| compound | system | theory | remark | mean initial-state chemical shift in O 1s binding energy with respect to the same sites in the defect-free host [eV] |
|---|---|---|---|---|
| InGaZnO<sub>4</sub> in a low-density amorphous state at 5.24 g/cm³ | 11 non-hydroxyl O atoms (those within 4 Å of the defect) at interstitial H (charge -1; as a hydroxyl; nearest metals Zn at 2.4 Å, Ga at 2.6 Å, In at 2.6 Å, In at 2.7 Å and Ga at 2.9 Å) | r²SCAN | not checked against measurements; a learned potential made the glass; metals trap two of the electrons, and in HSE06 such forms are almost never as stable as charge +1; without the cell's charged background, about 0.2 eV higher per unit of positive charge | 0.06 |